Simulation summary

Calculations on the H + Kr system (two neutral atoms in free space) (lowest-energy state found, zero impact parameter, as a function of c.m. collision energy) with scalar-relativistic CCSD(T) (remark: not checked against measurements) yield a classical turning point at 1 eV of 1.759 Å, a classical turning point at 3 eV of 1.369 Å, a classical turning point at 10 eV of 0.987 Å, a classical turning point at 30 eV of 0.734 Å, a classical turning point at 100 eV of 0.4926 Å and a classical turning point at 300 eV of 0.3063 Å.
With ωB97X-D3(BJ), we obtain for the transition state of the gas-phase silylation Ti(N(CH3)2)3Cp + SiH4 → Ti(N(CH3)2)2(SiH3)Cp + HN(CH3)2 (singlet path) a bond-breaking Ti···N distance of 2.13 Å, a Mayer bond order of the breaking Ti–N bond of 0.59, a bond-breaking H···Si distance of 2.00 Å, a Mayer bond order of the breaking H–Si bond of 0.64, a bond-forming Ti···Si distance of 3.76 Å and a MBO of the forming Ti–Si bond of 0.11.